Simulation summary

TaAl3 (tantalum trialuminide) (space group No. 139), D022 lattice held at a constant hydrostatic tension of 2 GPa and sheared along [010] on (001), other stresses relaxed, stress and strain counted from the hydrostatically loaded state by PBEsol (remark: not checked against measurements; in r2SCAN an instability sets in before the peak) → ideal shear strength (ISS) taken as the first peak in true stress 16.7 GPa, shear strain (engineering) at peak stress 28 %
Ag (silver) (space group No. 225), pure shear stress on the (111) plane in the [1-10] direction by PBEsol (remark: the same calculation in r2SCAN missed its lab check) → ideal shear strength (ISS) taken as the first peak in true stress 1.79 GPa